Computed values

With PBEsol (partly with r2SCAN force constants) + T-matrix and Boltzmann transport, we obtain for a lead substitutional on silicon (Pb_Si) in 3C-SiC (space group F-43m, no. 216) (electrically neutral) (remark: the same calculation in r2SCAN missed its lab check; from a small supercell, whose images affect the defect strongly) a defect density required to reduce the lattice thermal conductivity by 10% at 300 K of 1.7e+18 per cm³ and a defect density required to reduce the lattice thermal conductivity by 50% at 300 K of 3.9e+19 per cm³. Calculations on a calcium substitutional on gallium (Ca_Ga) in rhombohedral GaInZnO₄ (space group R3m, no. 160) (orientationally averaged, ordered configuration, -1 charge state, without scattering by free carriers) with r2SCAN + T-matrix and Boltzmann transport (remark: this method missed its lab check on dopants that give free carriers; the defect's scattering is probably a little low; the real, disordered material conducts heat much less well) yield a defect density required to reduce the lattice thermal conductivity by 10% at 300 K of 9e+19 per cm³. With PBEsol (partly with r2SCAN force constants) + T-matrix and Boltzmann transport, we obtain for a tungsten substitutional on aluminum (W_Al) in corundum (Al₂O₃) (charge q = 0, 2S = 3, direction-averaged) (remark: the same calculation in r2SCAN missed its lab check; leaves out scattering by the defect's spin or reorientation; may not be converged in the phonon mesh) a defect density required to reduce the lattice thermal conductivity by 10% at 300 K of 1.3e+19 per cm³ and a defect density required to reduce the lattice thermal conductivity by 50% at 300 K of 2.5e+20 per cm³. Calculations on a ruthenium substitutional on gallium (Ru_Ga) in cubic GaAs (charge state +1, free-carrier scattering neglected) with r2SCAN + T-matrix and Boltzmann transport (remark: this method missed its lab check on dopants that give free carriers; the defect's scattering is probably a little low) yield a defect density required to reduce the lattice thermal conductivity by 10% at 300 K of 5.5e+19 per cm³ and a defect density required to reduce the lattice thermal conductivity by 50% at 300 K of 8.9e+20 per cm³. Calculations on interstitial lithium (Liᵢ) in diamond cubic Si (space group Fd-3m, no. 227) (charge state +1, free-carrier scattering neglected) with PBEsol (partly with r2SCAN force constants) + T-matrix and Boltzmann transport (remark: the same calculation in r2SCAN missed its lab check on dopants that give free carriers) yield a defect density required to reduce the lattice thermal conductivity by 10% at 300 K of 6.1e+19 per cm³. With PBEsol (partly with r2SCAN force constants) + T-matrix and Boltzmann transport, we obtain for interstitial phosphorus (Pᵢ) in cubic BN (space group F-43m, no. 216) (charge state +1, free-carrier scattering neglected) (remark: the same calculation in r2SCAN missed its lab check on dopants that give free carriers; the defect's scattering is probably a little low) a defect density required to reduce the lattice thermal conductivity by 10% at 300 K of 2.3e+18 per cm³ and a defect density required to reduce the lattice thermal conductivity by 50% at 300 K of 2.9e+19 per cm³. With HSE06 (partly with r2SCAN force constants) + T-matrix and Boltzmann transport, we obtain for a substitutional copper dopant (Cu_C) in diamond (C) (charge state 0, 3 unpaired spins) (remark: the same calculation in r2SCAN missed its lab check; leaves out scattering by the defect's spin or reorientation; from a small supercell, whose images affect the defect strongly) a defect density required to reduce the lattice thermal conductivity by 10% at 300 K of 1.5e+18 per cm³ and a defect density required to reduce the lattice thermal conductivity by 50% at 300 K of 2.3e+19 per cm³. With PBEsol (partly with r2SCAN force constants) + T-matrix and Boltzmann transport, we obtain for interstitial Li in cubic BAs (space group F-43m) (charge +1, no free-carrier scattering) (remark: the same calculation in r2SCAN missed its lab check on dopants that give free carriers) a defect density required to reduce the lattice thermal conductivity by 10% at 300 K of 1.8e+18 per cm³ and a defect density required to reduce the lattice thermal conductivity by 50% at 300 K of 2.1e+19 per cm³. With PBEsol (partly with r2SCAN force constants) + T-matrix and Boltzmann transport, we obtain for interstitial carbon (Cᵢ) in 2H-AlN (q = +2, w/o free-carrier scattering, directional avg.) (remark: the same calculation in r2SCAN missed its lab check on dopants that give free carriers; the defect's scattering is probably a little low; from a small supercell, whose images affect the defect strongly) a defect density required to reduce the lattice thermal conductivity by 10% at 300 K of 3.1e+18 per cm³ and a defect density required to reduce the lattice thermal conductivity by 50% at 300 K of 4.6e+19 per cm³. With r2SCAN + T-matrix and Boltzmann transport, we obtain for a vacancy on N's site in wurtzite GaN (space group P63mc) (charge +3, no free-carrier scattering, averaged over directions) (remark: this method missed its lab check on dopants that give free carriers; the defect's scattering is probably a little low; a lower structure may have been missed; this charge state may not be the stable one) a defect density required to reduce the lattice thermal conductivity by 10% at 300 K of 3.9e+18 per cm³ and a defect density required to reduce the lattice thermal conductivity by 50% at 300 K of 5.4e+19 per cm³.